Compound & Case & Functional & Ga-O Wiberg bond order (bond to the leaving group) & Ga-F Wiberg bond order (forming bond) \\
\hline
the first transition state in the aqueous cleavage of the Ga-O bond of Ga(OH)2(H2O)-OGa(OH)2(H2O) (a cluster model of Ga2O3) by two HF & 3 further explicit waters, etchant at 1 mol/L, its parts already together, a path on which the metal first binds the new group; at this point: Ga-F forms & ωB97M-V/SMD//B3LYP-D4 & 0.46 & 0.15 \\